First-principles data

Crystal  Case  Theory  Remark  Result
NH3* dissociation to NH2* + H* on O/Mo(110) with 10.7 O atoms/nm²  1.12 nm² cell  harmonic transition-state theory on r2SCAN+rVV10//rev-vdW-DF2  the same calculation in rev-vdW-DF2 missed its lab check on clean surfaces' barriers; the layer has a lower arrangement that the search missed; the barrier may be too high, as the path starts above the reactants' lowest state; any barrier to entering the layer is left out  log10 of the reactive sticking coefficient at 300 °C, neglecting site blocking by the layer -1.1
elementary step *H2O2 → 2 *OH on Rh(111) in the presence of 6.0 preadsorbed CH3C species per nm²  1.01 nm² cell  harmonic transition-state theory on RPBE//rev-vdW-DF2  any barrier to entering the layer is left out  log10 of the reactive sticking coefficient at 300 °C, neglecting site blocking by the layer -5.3
reaction NH3* → NH2* + H* on Ru(0001) precovered with 1.3 chd per nm²  1.59 nm² cell, chd: 1,3-cyclohexadiene  harmonic transition-state theory on rev-vdW-DF2  this method missed its lab check on clean surfaces' barriers; the search may have missed a lower arrangement of the layer; any barrier to entering the layer is left out  log10 of the reactive sticking coefficient at 300 °C, neglecting site blocking by the layer -3.1
formation of 2 H* from surface-bound H2 on the (111) facet of Ir with an adlayer of 3.1 acetylacetonate ligands per nm²  1.61 nm² cell, acac: acetylacetonate  harmonic transition-state theory on r2SCAN+rVV10//rev-vdW-DF2  the same calculation in rev-vdW-DF2 missed its lab check on clean surfaces' barriers; the layer has a lower arrangement that the search missed; the search may have missed a lower arrangement of the layer; no saddle, as the path falls straight to the products  log10 of the reactive sticking coefficient at 300 °C, neglecting site blocking by the layer -0.1
Al(C2H5)3* → Al(C2H5)2* + C2H5* on Al-terminated θ-CuAl2(001) with 21.9 preadsorbed Cu atoms per nm²  1.46 nm² cell  harmonic transition-state theory on rev-vdW-DF2  this method missed its lab check on clean surfaces' barriers; the layer has a lower arrangement that the search missed; the surface itself rearranges; counts from the reactant's rearranged layer; the layer is metastable; may be too fast, as any rise to the separated fragments isn't counted  log10 of the reaction probability per incident gas molecule at 300 °C 0.0
reaction CoCp2* → Co(cyclo[CCHCHCHCH])(Cp)* + H* on Al/Co-terminated CoAl(110)  -  harmonic transition-state theory on RPBE//rev-vdW-DF2  -  log10 of the reaction probability per incident gas molecule at 300 °C -6.7
reaction CH3C(CH2)CH3* → CH3C(CH2)CH2* + H* on Al-terminated RuAl(100) precovered with 1.9 tmm per nm²  1.07 nm² cell, tmm: trimethylenemethane  harmonic transition-state theory on RPBE//rev-vdW-DF2  any barrier to entering the layer is left out  log10 of the reactive sticking coefficient at 300 °C, neglecting site blocking by the layer -16.6
surface reaction SiF2_ad → SiF_ad + F_ad on Si-precovered, Si-terminated C54-TiSi2(111) (17.6 Si_ad nm⁻²)  1.36 nm² cell  harmonic transition-state theory on r2SCAN+rVV10//rev-vdW-DF2  the same calculation in rev-vdW-DF2 missed its lab check on clean surfaces' barriers; the layer has a lower arrangement that the search missed; the barrier may be far too high, as the path may not begin at the reactant's lowest pose; the surface itself rearranges; the layer rearranges into a lower form than its reference; the search may have missed a lower arrangement of the layer  log10 of the reaction probability per incident gas molecule at 300 °C 0.0